At the HISS level, F on O's site in amorphous InGaZnO4 (at an O site originally bonded to Ga at 1.83 Å, Zn at 1.93 Å, Zn at 1.96 Å) (remark: a learned potential made the glass; not checked against measurements; one site in one model; includes a lasting rearrangement of the glass) shows a V_O filling energy per ½F2 (charge 0 vacant, +1 occupied, εF at the CBM, negative if energy is released) of -4.76 eV and a V_O filling energy per ½F2 (charge +2 vacant, +1 occupied, εF at the CBM, negative if energy is released) of -4.86 eV.